Calculations on the (0001) face of CsY3Te4 (cesium yttrium telluride) [R-3m] (another cut) with GGA-PBEsol yield an E_surf of 0.50 J/m^2. Calculations on the (101) face of V-W compound V2W [I4/mmm] with r²SCAN yield an E_surf of 3.11 J/m^2. Calculations on the (0001) surface of In2Si4O9 [P63/m] with r²SCAN yield an E_surf of 0.90 J/m^2. With r²SCAN, we obtain for the (21-31) face of La-Pd-Ga compound La6PdGa2 [P-62m] an E_surf of 0.92 J/m^2.